Simulation summary

RuSeS (P213) by r2SCAN meta-GGA (remark: signs depend on the cell's orientation) → linear electro-optic coefficient r41 0.20 pm/V
FeGe4P4 (P1, No. 1) by r2SCAN meta-GGA (remark: signs depend on the cell's orientation) → linear electro-optic coefficient r63 0.31 pm/V, linear electro-optic coefficient r52 0.30 pm/V, linear electro-optic coefficient r13 0.29 pm/V, linear electro-optic coefficient r42 0.29 pm/V, linear electro-optic coefficient r41 0.24 pm/V, linear electro-optic coefficient r53 0.10 pm/V
LiInP2O7 (P21) by r2SCAN meta-GGA (remark: signs depend on the cell's orientation) → linear electro-optic coefficient r43 0.35 pm/V, linear electro-optic coefficient r63 -0.32 pm/V, linear electro-optic coefficient r22 0.29 pm/V, linear electro-optic coefficient r61 0.12 pm/V, linear electro-optic coefficient r32 0.11 pm/V, linear electro-optic coefficient r12 0.10 pm/V
Li2SeO4·H2O (P2_1, No. 4) by r2SCAN meta-GGA (remark: signs depend on the cell's orientation) → linear electro-optic coefficient r61 0.03 pm/V, linear electro-optic coefficient r63 0.02 pm/V
BiRhSe (P2_13, No. 198) by r2SCAN meta-GGA (remark: signs depend on the cell's orientation) → linear electro-optic coefficient r41 1.48 pm/V
In4P6N12S (Cm, No. 8) by r2SCAN meta-GGA (remark: signs depend on the cell's orientation) → linear electro-optic coefficient r42 0.95 pm/V, linear electro-optic coefficient r23 -0.58 pm/V, linear electro-optic coefficient r53 -0.42 pm/V, linear electro-optic coefficient r33 0.06 pm/V
BaZrGe3O9 (P-6c2, No. 188) by r2SCAN meta-GGA (remark: signs depend on the cell's orientation) → linear electro-optic coefficient r22 -0.95 pm/V
InGaTe3 (Cc) by r2SCAN and r2SCAN+rVV10 (remark: signs depend on the cell's orientation) → linear electro-optic coefficient r13 2.72 pm/V, linear electro-optic coefficient r11 2.48 pm/V, linear electro-optic coefficient r31 0.95 pm/V, linear electro-optic coefficient r53 -0.82 pm/V
Ga7AlAs8 (F-43m, No. 216) by r2SCAN meta-GGA (remark: signs depend on the cell's orientation) → linear electro-optic coefficient r41 2.13 pm/V
LiVO2(TeO3) (P2_12_12_1, No. 19) by r2SCAN meta-GGA (remark: signs depend on the cell's orientation) → linear electro-optic coefficient r41 -6.82 pm/V, linear electro-optic coefficient r52 -4.30 pm/V, linear electro-optic coefficient r63 -3.13 pm/V
Ba3Zn3(TeO6)(PO4)2 (P321, No. 150) by r2SCAN meta-GGA (remark: signs depend on the cell's orientation) → linear electro-optic coefficient r11 1.08 pm/V, linear electro-optic coefficient r41 -0.45 pm/V
GaAlSe3 (Cc, No. 9) by r2SCAN and r2SCAN+rVV10 (remark: signs depend on the cell's orientation) → linear electro-optic coefficient r13 -1.58 pm/V, linear electro-optic coefficient r51 -1.47 pm/V, linear electro-optic coefficient r31 -0.48 pm/V, linear electro-optic coefficient r53 -0.19 pm/V
Er3GaS6 (Cmc2_1, No. 36) by r2SCAN meta-GGA (remark: signs depend on the cell's orientation) → linear electro-optic coefficient r33 2.54 pm/V, linear electro-optic coefficient r23 -1.69 pm/V, linear electro-optic coefficient r42 -1.33 pm/V, linear electro-optic coefficient r13 -0.89 pm/V, linear electro-optic coefficient r51 -0.83 pm/V
Ba4SnTe5 (I4, No. 79) by r2SCAN and r2SCAN+rVV10 (remark: signs depend on the cell's orientation) → linear electro-optic coefficient r33 -8.40 pm/V, linear electro-optic coefficient r51 -5.26 pm/V, linear electro-optic coefficient r13 -1.33 pm/V, linear electro-optic coefficient r41 0.55 pm/V
NbPtGa (F-43m, No. 216) by r2SCAN meta-GGA (remark: signs depend on the cell's orientation) → linear electro-optic coefficient r41 -3.01 pm/V
YNbPt2Sn2 (Pmn21) by r2SCAN meta-GGA (remark: signs depend on the cell's orientation) → linear electro-optic coefficient r51 0.40 pm/V, linear electro-optic coefficient r33 0.28 pm/V, linear electro-optic coefficient r13 0.25 pm/V, linear electro-optic coefficient r23 0.04 pm/V, linear electro-optic coefficient r42 0.00 pm/V
CaB2N2H10 (C2) by r2SCAN and r2SCAN+rVV10 (remark: signs depend on the cell's orientation) → linear electro-optic coefficient r22 -1.15 pm/V, linear electro-optic coefficient r61 -0.56 pm/V, linear electro-optic coefficient r12 0.41 pm/V, linear electro-optic coefficient r63 0.40 pm/V, linear electro-optic coefficient r41 0.26 pm/V, linear electro-optic coefficient r43 0.23 pm/V
BiGaO2S (P4mm, No. 99) by r2SCAN meta-GGA (remark: signs depend on the cell's orientation) → linear electro-optic coefficient r51 9.28 pm/V, linear electro-optic coefficient r13 5.54 pm/V, linear electro-optic coefficient r33 0.34 pm/V
SbO2F (Cc, No. 9) by r2SCAN meta-GGA (remark: signs depend on the cell's orientation) → linear electro-optic coefficient r51 -0.44 pm/V, linear electro-optic coefficient r13 -0.33 pm/V, linear electro-optic coefficient r23 -0.22 pm/V, linear electro-optic coefficient r42 -0.12 pm/V
SbBO3 (Cc, No. 9) by r2SCAN and r2SCAN+rVV10 (remark: signs depend on the cell's orientation) → linear electro-optic coefficient r62 -0.88 pm/V, linear electro-optic coefficient r53 -0.51 pm/V, linear electro-optic coefficient r31 0.24 pm/V, linear electro-optic coefficient r11 0.12 pm/V
rubidium trisulfide (Cmc2_1, No. 36) by r2SCAN and r2SCAN+rVV10 (remark: signs depend on the cell's orientation) → linear electro-optic coefficient r33 11.3 pm/V, linear electro-optic coefficient r51 7.89 pm/V, linear electro-optic coefficient r13 6.30 pm/V, linear electro-optic coefficient r42 1.79 pm/V, linear electro-optic coefficient r23 1.52 pm/V
BaP10 (Cmc21) by r2SCAN meta-GGA (remark: signs depend on the cell's orientation) → linear electro-optic coefficient r33 -1.23 pm/V, linear electro-optic coefficient r42 0.80 pm/V, linear electro-optic coefficient r13 -0.59 pm/V, linear electro-optic coefficient r23 0.24 pm/V, linear electro-optic coefficient r51 0.03 pm/V
K2Hg3Ge2S8 (C2, No. 5) by r2SCAN and r2SCAN+rVV10 (remark: signs depend on the cell's orientation) → linear electro-optic coefficient r61 7.83 pm/V, linear electro-optic coefficient r12 4.95 pm/V, linear electro-optic coefficient r43 -2.98 pm/V, linear electro-optic coefficient r63 1.58 pm/V, linear electro-optic coefficient r41 1.15 pm/V, linear electro-optic coefficient r52 1.05 pm/V
HgCd3Te4 (P-43m, No. 215) by r2SCAN and r2SCAN+rVV10 (remark: signs depend on the cell's orientation) → linear electro-optic coefficient r41 -9.39 pm/V
Ba2In2O5 (Pmm2) by r2SCAN meta-GGA (remark: signs depend on the cell's orientation) → linear electro-optic coefficient r23 3.95 pm/V, linear electro-optic coefficient r42 2.18 pm/V, linear electro-optic coefficient r33 -1.71 pm/V, linear electro-optic coefficient r13 -1.69 pm/V, linear electro-optic coefficient r51 -0.11 pm/V
ZnInGaTe4 (I-4, No. 82) by r2SCAN and r2SCAN+rVV10 (remark: signs depend on the cell's orientation) → linear electro-optic coefficient r63 -5.75 pm/V, linear electro-optic coefficient r41 -4.93 pm/V, linear electro-optic coefficient r51 0.94 pm/V, linear electro-optic coefficient r13 0.70 pm/V
Zn2InSbO6 (R3, No. 146) by r2SCAN meta-GGA (remark: signs depend on the cell's orientation) → linear electro-optic coefficient r13 -1.97 pm/V, linear electro-optic coefficient r33 -1.11 pm/V, linear electro-optic coefficient r51 -0.79 pm/V, linear electro-optic coefficient r11 -0.55 pm/V, linear electro-optic coefficient r22 0.25 pm/V, linear electro-optic coefficient r41 0.00 pm/V
Ag2MgTiSe4 (I-4, No. 82) by r2SCAN and r2SCAN+rVV10 (remark: signs depend on the cell's orientation) → linear electro-optic coefficient r41 -7.22 pm/V, linear electro-optic coefficient r63 -5.96 pm/V, linear electro-optic coefficient r13 1.34 pm/V, linear electro-optic coefficient r51 1.27 pm/V
wurtzite cadmium selenide (P6_3mc, No. 186) by r2SCAN and r2SCAN+rVV10 (remark: signs depend on the cell's orientation) → linear electro-optic coefficient r33 -4.05 pm/V, linear electro-optic coefficient r13 1.91 pm/V, linear electro-optic coefficient r51 1.85 pm/V
BaNb2F12 (P1, No. 1) by r2SCAN meta-GGA (remark: signs depend on the cell's orientation) → linear electro-optic coefficient r11 -0.32 pm/V, linear electro-optic coefficient r63 0.29 pm/V, linear electro-optic coefficient r62 -0.21 pm/V, linear electro-optic coefficient r41 0.13 pm/V, linear electro-optic coefficient r31 -0.12 pm/V, linear electro-optic coefficient r32 0.00 pm/V
Pb15TiO17 (Pmm2) by r2SCAN and r2SCAN+rVV10 (remark: signs depend on the cell's orientation) → linear electro-optic coefficient r51 1.06 pm/V, linear electro-optic coefficient r23 0.86 pm/V, linear electro-optic coefficient r13 0.65 pm/V, linear electro-optic coefficient r42 0.59 pm/V, linear electro-optic coefficient r33 0.41 pm/V
sodium yttrium pyrophosphate (P2_1, No. 4) by r2SCAN meta-GGA (remark: signs depend on the cell's orientation) → linear electro-optic coefficient r22 1.60 pm/V, linear electro-optic coefficient r32 -1.42 pm/V, linear electro-optic coefficient r12 -0.93 pm/V, linear electro-optic coefficient r61 -0.82 pm/V, linear electro-optic coefficient r43 -0.79 pm/V, linear electro-optic coefficient r41 -0.10 pm/V